DFT results

We ran HSE12s on a neutral Vac_Sr center in Sr₂TiGaO₆ in Fm3̄m (calculated in a cell of 30 atoms) and found that its density of states within about 0.4 eV of the Fermi level is 0.540 states/eV per atom.
We ran BEEF-vdW on a neutral Cu_Mg center (next to 12 Cu, 1 In and 3 Mg) in Mg₃Cu₈In in Cm (calculated in a cell of 36 atoms) and found that its density of states within about 0.4 eV of the Fermi level is 0.379 states/eV per atom.
We ran HSE06 on Ba₃Pt₇Ga₂ in C2/m and found that its density of states within about 0.4 eV of the Fermi level is 0.296 states/eV per atom.
We ran PBEsol on a neutral Vac_Nb center (site 1 of 3) in a sheet of Nb₃WSe₈ (calculated in a cell of 36 atoms) and found that its density of states within about 0.4 eV of the Fermi level is 0.538 states/eV per atom.
We ran HSE06 on Ag₄In in I4/m and found that its density of states within about 0.4 eV of the Fermi level is 0.244 states/eV per atom.
We ran r2SCAN+SOC on a Si_Ga center (site 1 of 3) in Sr₂Ir₃PtGa₄ in P4̄m2 (1/16 substitution) and found that its density of states within about 0.4 eV of the Fermi level is 0.375 states/eV per atom.
We ran r2SCAN+SOC on Ca₂RuPt₃Si₄ in P4̄m2 and found that its density of states within about 0.4 eV of the Fermi level is 0.357 states/eV per atom.
When a neutral Mg_Ru center in Mg₃Ru₃Ga₂B in P6̄2m (calculated in a cell of 27 atoms) is calculated with PBEsol, the density of states within about 0.4 eV of the Fermi level is 0.396 states/eV per atom.
When Sr₃LaPd₄ in P4/mmm is calculated with r²SCAN, the density of states within about 0.4 eV of the Fermi level is 0.353 states/eV per atom.
When Pt4Ni5PdCu2 in I4mm is calculated with PBEsol, the density of states within about 0.4 eV of the Fermi level is 1.387 states/eV per atom, the spin polarisation near the Fermi level is -31.83 %, the shear modulus (Hill average) is 90.57 GPa, the Young's modulus (Hill average) is 239.8 GPa, the highest zone-centre vibration of the computed cell is 262.2 cm⁻¹ and the largest spin moment on one atom is 0.746 μB.
We ran PBEsol on a Ru_Au center in δ-AuSn (1/16 substitution) and found that its density of states within about 0.4 eV of the Fermi level is 0.370 states/eV per atom.
When an Au_Sn center in Cu₃Sn in P6₃/mmc (25% Au-doped) is calculated with r²SCAN, the density of states within about 0.4 eV of the Fermi level is 0.275 states/eV per atom.
We ran r2SCAN+SOC on a Ge_As center in In₄NPAs₂ in P4̄2m (1/8 substitution) and found that its density of states within about 0.4 eV of the Fermi level is 0.160 states/eV per atom.
We ran LDA on Ti3NbGe5Si3 in P2 and found that its density of states within about 0.4 eV of the Fermi level is 0.326 states/eV per atom.
When Ta3Ir5 in Pbam is calculated with BEEF-vdW, the density of states within about 0.4 eV of the Fermi level is 0.682 states/eV per atom.
When a neutral Vac_Zr center (site 1 of 3) in Zr₃NbAl₁₂ in P4mm (calculated in a cell of 64 atoms) is calculated with mTASK, the density of states within about 0.4 eV of the Fermi level is 0.238 states/eV per atom.
When PdAgF₄ in C2/c is calculated with LDA, the density of states within about 0.4 eV of the Fermi level is 0.540 states/eV per atom.
We ran BEEF-vdW on a neutral Ni vacancy in AgNiPtO4 in Imma (28-atom cell) and found that its density of states within about 0.4 eV of the Fermi level is 0.443 states/eV per atom, its spin polarisation near the Fermi level is 2.95 %, its net spin moment of the cell is 3.78 μB and its largest spin moment on one atom is 0.878 μB.
When a Re_Ta center (site 2 of 2) in 6R-tantalum diselenide (1/8 substitution) is calculated with PBEsol, the density of states within about 0.4 eV of the Fermi level is 0.387 states/eV per atom.
When a Ga_Pt center in IrCo₂Pt in P4/nmm (1/8 substitution) is calculated with r²SCAN, the density of states within about 0.4 eV of the Fermi level is 0.873 states/eV per atom, the spin polarisation near the Fermi level is -41.28 %, the net spin moment of the cell is 41.17 μB and the largest spin moment on one atom is 2.097 μB.
We ran AM05 on Ge₃Sn₅ in Fmm2 and found that its density of states within about 0.4 eV of the Fermi level is 0.099 states/eV per atom.
When a neutral Vac_Pt center (next to 3 Ag and 9 Pt) in Pt₃Ag in P6̄m2 (calculated in a cell of 36 atoms) is calculated with HSE12s, the density of states within about 0.4 eV of the Fermi level is 0.684 states/eV per atom.
When V (vanadium) in Im3̄m is calculated with r²SCAN, the density of states within about 0.4 eV of the Fermi level is 1.589 states/eV per atom.
When Ta₃Nb₃S₈ in Pm is calculated with LDA, the density of states within about 0.4 eV of the Fermi level is 0.430 states/eV per atom.
We ran r²SCAN on a Ti_Hf center in YHfGe in P4/nmm (1/8 substitution) and found that its density of states within about 0.4 eV of the Fermi level is 0.717 states/eV per atom.
When Y₃PbC in Pm3̄m is calculated with r²SCAN, the density of states within about 0.4 eV of the Fermi level is 0.428 states/eV per atom.
We ran r²SCAN on a W_Hf center in HfMoGe in P31m (1/9 substitution) and found that its density of states within about 0.4 eV of the Fermi level is 0.769 states/eV per atom.
When a neutral Vac_Fe center in FePt₂Ni in P4mm (calculated in a cell of 32 atoms) is calculated with GAM, the density of states within about 0.4 eV of the Fermi level is 1.039 states/eV per atom, the spin polarisation near the Fermi level is -51.15 %, the net spin moment of the cell is 30.96 μB and the largest spin moment on one atom is 3.120 μB.
When TaNb₃Ir₂Al₆ in P3m1 is calculated with PBEsol, the density of states within about 0.4 eV of the Fermi level is 0.529 states/eV per atom and the energy of mixing from Ta2IrAl3 and Nb2IrAl3 in the P63/mmc structure is 0.906 meV/atom.
When Sn₅Ge₅Si₂ in Cm is calculated with HSE06, the density of states within about 0.4 eV of the Fermi level is 0.033 states/eV per atom.
We ran r²SCAN on TaMo2BC in Pmc21 and found that its density of states within about 0.4 eV of the Fermi level is 0.485 states/eV per atom.
When a neutral Vac_Pt center (4-fold site) in LaPt₂AlSi in P4/nmm (calculated in a cell of 40 atoms) is calculated with r²SCAN, the density of states within about 0.4 eV of the Fermi level is 0.612 states/eV per atom.